TiSi4C5 [R3m]; GGA-PBEsol; conduction-band effective mass: 0.52 mₑ
Rn [Fm-3m]; rVV10; c44: 4.83 GPa; Hill-averaged Poisson ratio: 0.291
ScPtCuZn [F-43m]; LDA; electronic density of states near the Fermi level (within about 0.2 eV): 0.493 states/eV per atom; ⟨vF⟩: 6.368 10⁵ m/s
Sc6In2N [Fm-3m]; GGA-PBEsol; mean atomic volume: 19.6 A^3/atom
In4GaP4As [I-4m2]; WC; conduction-band effective mass: 0.04 mₑ
Ga2Sn4BiAs [P1]; r²SCAN; bulk modulus: 45 GPa
Hf3TaC4 [Pm-3m]; LDA; electronic density of states near the Fermi level (within about 0.2 eV): 0.182 states/eV per atom; Hill shear modulus: 213.6 GPa; E_Hill: 515.1 GPa; c11: 624.6 GPa; c12: 125.3 GPa; c44: 192.5 GPa
M'-GdTaO4; optB88-vdW+U+SOC; calculated VBM–CBM gap: 3.96 eV
Ba5Mg [Cmmm]; r²SCAN; electronic density of states near the Fermi level (within about 0.2 eV): 1.267 states/eV per atom; Hill shear modulus: 6.58 GPa; E_Hill: 16.12 GPa; E − E(C2/m): 19.64 meV/atom; Hill-averaged Poisson ratio: 0.224; polycrystalline P-wave velocity: 2.288 km s⁻¹
VMo3 [Fm-3m]; SevenNet-0 (machine-learned potential); lowest zone-centre optic mode frequency (negative when imaginary): 60.70 cm-1
rhombohedral BiFeO3, -1% biaxial strain in the (11-20) plane; GGA-PBEsol; calculated minimum direct band gap: 0.813 eV
Pb2GaO3Br [P4/nmm], at 9 GPa; vdW-DF3-opt1; calculated VBM–CBM gap: 1.45 eV
monoclinic LaNbO4, +1.5% shear strain between [100] and [010]; r2SCAN+D3(BJ)-ATM+SOC; mh* (harmonic average over directions): 1.841 mₑ
ZnS [Cmcm]; mBEEF; mh* (harmonic average over directions): 0.447 mₑ [observed: ZnS (wurtzite, P63mc): hole mass 0.6 m_e]
CuGaSnSe4 [I-4]; vdW-DF; conduction-band effective mass: 0.13 mₑ
MnPd4CuGa2 [P4/mmm], at 3 GPa; r²SCAN; electronic density of states near the Fermi level (within about 0.4 eV): 0.349 states/eV per atom; largest local magnetic moment (spin contribution): 3.929 μ_B